First-principles data

Compound  Case  Theory  Remark  Quadrupole coupling C_Q of ¹⁷O [MHz]
a-In–Ga–Zn–O with cation ratio In:Ga:Zn = 4:2:3  O atom (bonded to 2 In and 1 Ga at 1.88 to 2.11 Å), quenched structure 1, no defects  LAK on r2SCAN geometries  such values missed their lab check; a learned potential made the glass  3.92
amorphous In-Ga-O with In:Ga = 1:2  O atom (bonded to 1 In and 2 Ga; 2.83 Å from the defect) at interstitial H (charge -1; as H on metal; nearest metals Ga at 1.8 Å, In at 1.9 Å, In at 2.7 Å, Ga at 2.9 Å and Ga at 3.4 Å)  LAK on r2SCAN geometries  such values missed their lab check; a learned potential made the glass; usually not the lowest form at this charge  4.02
a-In–Ga–Zn–O with cation ratio In:Ga:Zn = 2:3:1  O atom (bonded to 3 In; 3.62 Å from the defect) at interstitial H (charge -1; as H on metal; nearest metals In at 1.8 Å, Ga at 1.8 Å, Zn at 2.8 Å, Ga at 3.0 Å and In at 3.1 Å)  HSE06 on r2SCAN geometries  such values missed their lab check; a learned potential made the glass; usually not the lowest form at this charge  5.83
amorphous InGaZnO4 of low density (5.53 g/cm³)  O atom (bonded to 1 Ga and 2 Zn; 2.69 Å from the defect) at interstitial H (charge +1; as a hydroxyl; nearest metals Zn at 2.5 Å, Ga at 2.7 Å, In at 2.8 Å, Zn at 2.9 Å and Zn at 3.0 Å)  LAK on r2SCAN geometries  such values missed their lab check; a learned potential made the glass  4.77